Calculated properties

rev-vdW-DF2 predicts that Mo substituting for W in free-standing monolayer 2H-WS2 has an equilibrium charge state at midgap of 0.00 e.
hybrid DFT (HSE06) predicts that Ni substituting for Se in free-standing monolayer 1T-PtSe2 has an equilibrium charge state at midgap of 0.00 e, a most positive stable charge state of 1 e and a lowest accessible stable charge state q of -1 e.
dielectric-dependent range-separated hybrid r²SCAN predicts that Cu on W's site in free-standing monolayer 2H-WSe2 has an equilibrium charge state at midgap of 0.00 e, a most positive stable charge state of 1 e and a lowest accessible stable charge state q of -2 e.
hybrid DFT (HSE06) gives an adatom of Au on free-standing monolayer antimonene (buckled honeycomb) an equilibrium charge state at midgap of 0.00 e, a most positive stable charge state of 1 e and a lowest accessible stable charge state q of -1 e.
rev-vdW-DF2 gives the O2-on-S defect in unsupported monolayer GaS an equilibrium charge state at midgap of 0.00 e.
rev-vdW-DF2 predicts that Ag substituting for Sn in free-standing monolayer 1T-SnS2 has an equilibrium charge state at midgap of 0.00 e.
rev-vdW-DF2 predicts that substitutional vanadium at the Mo site with an adjacent H adatom in free-standing monolayer 2H-MoS2 has an equilibrium charge state at midgap of 0.00 e.
r²SCAN+rVV10 predicts that C substituting for S in free-standing monolayer 1T-PtS2 has an equilibrium charge state at midgap of 0.00 e.
rev-vdW-DF2 gives (Cr_MoV_Te) pair in suspended monolayer 2H-MoTe2 an equilibrium charge state at midgap of 0.00 e.
dielectric-dependent range-separated hybrid r²SCAN predicts that In substituting for Se in free-standing monolayer 2H-MoSe2 has an equilibrium charge state at midgap of 0.00 e, a most positive stable charge state of 1 e and a lowest accessible stable charge state q of -1 e.
r²SCAN+rVV10 predicts that Te_ad on free-standing ML 2H-WTe2 has an equilibrium charge state at midgap of 0.00 e.
dielectric-dependent range-separated hybrid r²SCAN predicts that Br on S's site in free-standing monolayer 1T-HfS2 has an equilibrium charge state at midgap of 1 e, a most positive stable charge state of 1 e and a lowest accessible stable charge state q of 0.00 e.
r²SCAN+rVV10 gives isolated O adatom on an unsupported 1T-ZrS2 monolayer an equilibrium charge state at midgap of 0.00 e.
rev-vdW-DF2 predicts that N substituting for Se in free-standing monolayer 1T-HfSe2 has an equilibrium charge state at midgap of -1 e.
r²SCAN+rVV10 predicts that In_BV_N in an unsupported honeycomb BN monolayer (h-BN) has an equilibrium charge state at midgap of 0.00 e.
rev-vdW-DF2 gives a vacancy of Se beside a vacancy of Se in the same plane in free-standing monolayer GaSe an equilibrium charge state at midgap of 0.00 e.